First-principles data

crystal  space group  system  theory  remark  result
alpha-Al2O3  No. 167  Ge–C defect pair (Ge_Al–C_O), in its lowest form at each charge  DFT-r2SCAN  not checked against measurements  (0/1−) level relative to the valence band maximum 3.71 eV; shift per unit pressure of the (0/-1) defect level measured from the valence band edge, E_T − E_V 13 meV/GPa; d[E_C − ε(0/-1)]/dP 37 meV/GPa
amorphous In-Zn oxide (In:Zn = 2:1)  -  O atom (neighbours Zn at 1.97 Å (which has 4 O), Zn at 2.00 Å (4 O), In at 2.16 Å (6 O), In at 2.41 Å (5 O)), defect-free, quenched sample 5, 1 eV broadening, energy scale calibrated to ZnO's measured peak  r2SCAN with a full core hole  not checked against measurements; a learned potential made the glass  O K-edge absorption cross section at the 1st of 3 peaks 0.84 Mb; O K-edge XANES peak height (absolute cross section, 2nd of 3 peaks) 1.00 Mb; oxygen K-edge X-ray absorption cross section at peak 3 of 3 0.35 Mb